According to DFT-PBEsol, Zn/Ge co-substituted wurtzite GaN with cation-site fractions of 12.5% Zn and 12.5% Ge (zero stress, one Ga36Zn6Ge6N48 special quasirandom structure (SQS)) (remark: not checked against measurements) has a static dielectric tensor component ε11 = ε22 at constant strain (3 ∥ c) of 10.79 and an ε33^S (static) of 11.95.

According to hybrid DFT (HSE06), Mg/Sn co-substituted wurtzite GaN with cation-site fractions of 16.7% Mg and 16.7% Sn (zero stress, one Ga32Mg8Sn8N48 special quasirandom structure (SQS)) (remark: not checked against measurements) has a static dielectric tensor component ε11 = ε22 at constant strain (3 ∥ c) of 9.77 and an ε33^S (static) of 10.93.